Calculated properties

[rev-vdW-DF2//r²SCAN+rVV10] amorphous HfO2 with 6.7 F per nm², reaction MoO2Cl2 → MoO2Cl* + Cl*, 1.19 nm² cell (remark: r2SCAN+rVV10 missed its lab check on barriers; includes a rearrangement of the surface; one patch of a glass that a learned potential made; the slab has a lower form): activation barrier relative to the adsorbed state = 1.29 eV
[transition-state theory on optB88-vdW//r²SCAN+rVV10] clean (100) surface of TiN, reaction [C11H19O2]* + Ru(EtCp)2 → EtCp* + [C11H19O2]Ru(EtCp)* (Ru(EtCp)2 = bis(ethylcyclopentadienyl)ruthenium) at a full inhibitor layer of 2,2,6,6-tetramethyl-3,5-heptanedione (enol) (bound by Hthd → C11H19O2* + ½ H2; 1.7 per nm²), less one molecule per cell,, 1.78 nm² cell, gas at 10 Pa (remark: not checked against measurements; from a constrained structure, not a true saddle; its electronic state is in doubt; the final products' energy is unknown; with estimated vibrations): common logarithm of the net per-site reaction rate in s⁻¹ at 150 °C, competition from other reactions ignored = -51.7, common logarithm of the net per-site reaction rate in s⁻¹ at 250 °C, competition from other reactions ignored = -39.7, common logarithm of the net per-site reaction rate in s⁻¹ at 350 °C, competition from other reactions ignored = -33.3
[r²SCAN+rVV10] bare Ru(0001), reaction TaCl5 → TaCl4* + Cl* at a full inhibitor layer of (dimethylamino)trimethylsilane (bound by SiMe3(NMe2) → SiC5H14N* + ½ H2; 1.9 per nm²), less one molecule per cell,, 1.57 nm² cell (remark: not checked against measurements; an unconfirmed saddle): saddle-point energy relative to the isolated reactants = -4.07 eV, activation barrier relative to the adsorbed state = 0.24 eV, TS energy on the inhibited surface relative to that on the uninhibited surface, each at its best site = -0.12 eV
[transition-state theory on r²SCAN+rVV10] bare W(110), AlCl3 adsorbed on a full inhibitor layer of butanethiol (bound by BuSH → C4H9S* + ½ H2; 6.1 per nm²), less one molecule per cell,, 1.48 nm² cell, gas at 10 Pa (remark: not checked against measurements; it binds more strongly between the inhibitors; the reference layer relaxed to a lower form; with estimated vibrations): base-10 logarithm of the equilibrium fractional coverage of the intact adsorbate at 250 °C, without reactions = -7.8
[transition-state theory on r²SCAN+rVV10] amorphous SiO2 with 4.1 OH per nm², reaction O-H* + MoO2Cl2 → O-MoO2Cl* + HCl at a full inhibitor layer of octylphosphonic acid (bound by OctPO3H2 + OH* → PC8H18O3* + H2O; 4.1 per nm²), less one molecule per cell,, 1.45 nm² cell, gas at 10 Pa (remark: not checked against measurements; from a constrained structure, not a true saddle; one patch of a glass that a learned potential made; the reference layer relaxed to a lower form; the slab has a lower form; the top may be a constrained point on the way into the layer; with estimated vibrations): Arrhenius parameter E_a for the rate constant from the adsorbed state at 400 °C = 0.12 eV, log10 of the pre-exponential factor for the reaction from the adsorbed state in s⁻¹ at 400 °C = 12.2, log10 of the rate constant from the adsorbed state in s⁻¹ at 400 °C = 11.3, log10 of the reverse rate constant in s⁻¹ at 400 °C = 11.4, log10 of the reaction probability at 400 °C = -3.1
[r²SCAN+rVV10] a-Si3N4 with 4.3 NH2/nm² and 4.3 NH/nm², bis(ethylcyclopentadienyl)ruthenium adsorbed on a full inhibitor layer of octylphosphonic acid (bound by OctPO3H2 + NH2* → PC8H18O3* + NH3; 4.3 per nm²), 1.16 nm² cell (remark: one patch of a glass that a learned potential made; the slab has a lower form): closest Ru···H contact, Ru of the molecule to H of an inhibitor = 3.09 Å, vertical distance of the precursor's Ru above the undisturbed layer's highest heavy atom = 1.9 Å, sum of the Bader net atomic charges over the adsorbed molecule = 0.01 e
[rev-vdW-DF2//r²SCAN+rVV10] clean (111) facet of Cu, reaction HfCp2Me2 → Hf(C5H5)2Me* + Me* (HfCp2Me2 = bis(cyclopentadienyl)dimethylhafnium) at a full inhibitor layer of 3-hexyne (bound by hexyne → C6H9* + ½ H2; 2.7 per nm²), 1.48 nm² cell (remark: not checked against measurements; from a constrained structure, not a true saddle; the inhibitors move aside, over an unknown barrier): saddle-point energy relative to the isolated reactants = 1.15 eV, activation barrier relative to the adsorbed state = 1.65 eV, TS energy on the inhibited surface relative to that on the uninhibited surface, each at its best site = 1.13 eV
[optB88-vdW//r²SCAN+rVV10] amorphous Al2O3 film surface with an areal OH density of 7.2/nm², MoO2Cl2 adsorbed on a full inhibitor layer of (dimethylamino)dimethyl(3,3,3-trifluoropropyl)silane (bound by SiMe2(C2H4CF3)(NMe2) + H* → SiC5H10F3* + C2H7N; 1.8 per nm²), 1.11 nm² cell (remark: not checked against measurements; one patch of a glass that a learned potential made; the slab has a lower form): molecular adsorption energy (negative if bound) = -0.56 eV
[transition-state theory on rev-vdW-DF2//r²SCAN+rVV10] clean (110) facet of Mo, reaction [C2H5S]* + Mo(CO)6 → [C2H5S]Mo(CO)5* + CO at a full inhibitor layer of ethanethiol (bound by EtSH → C2H5S* + ½ H2; 5.9 per nm²), less one molecule per cell,, 1.54 nm² cell, gas at 10 Pa (remark: not checked against measurements; from a constrained structure, not a true saddle; the separated products may be too high; with estimated vibrations): common logarithm of the net per-site reaction rate in s⁻¹ at 150 °C, competition from other reactions ignored = -15.0, common logarithm of the net per-site reaction rate in s⁻¹ at 250 °C, competition from other reactions ignored = -12.8, common logarithm of the net per-site reaction rate in s⁻¹ at 350 °C, competition from other reactions ignored = -11.3